Calculated properties

W(110)-(2×1)-O (0.5 ML, threefold hollow sites), tricarbonyl(trimethylenemethane)ruthenium adsorbed on a full inhibitor layer of aniline (bound by aniline → C6H6N* + ½ H2; 3.5 per nm²), 1.70 nm² slab cell, gas phase at 10 Pa | transition-state theory on optB88-vdW//r²SCAN+rVV10 (remark: not checked against measurements; with estimated vibrations) | log10 of the equilibrium fractional coverage by the intact molecule, ignoring reactions (250 °C): -9.2
non-crystalline HfO₂ with 6.7 surface OH groups per square nanometer, tetrakis(dimethylamido)hafnium adsorbed on a full inhibitor layer of butyltrihydroxysilane (bound by Si(nBu)(OH)3 + OH* → SiC4H11O3* + H2O; 4.2 per nm²), 1.19 nm² slab cell, gas phase at 10 Pa | transition-state theory on HSE06-D3(BJ)//r²SCAN+rVV10 (remark: not checked against measurements; one patch of a glass that a learned potential made; the reference layer relaxed to a lower form; with estimated vibrations) | log10 of the equilibrium fractional coverage by the intact molecule, ignoring reactions (250 °C): -9.0
amorphous SiO2 with 4.1 F per nm², MoOCl4 adsorbed, 1.45 nm² cell, gas at 10 Pa | transition-state theory on ωB97M-V//r²SCAN+rVV10 (remark: not checked against measurements; one patch of a glass that a learned potential made; the slab has a lower form) | log10 of the equilibrium fractional coverage by the intact molecule, ignoring reactions (250 °C): -6.4
wz-CoO(0001) with 5.7 bridging OH nm⁻², as a model of the native oxide on cobalt, Mo(C6H6)2 adsorbed, 1.40 nm² slab cell, gas phase at 10 Pa | transition-state theory on rev-vdW-DF2//r²SCAN+rVV10 (remark: not checked against measurements; a structure isn't fully relaxed; this method nearly closes the oxide's gap) | log10 of the equilibrium fractional coverage by the intact molecule, ignoring reactions (250 °C): -7.1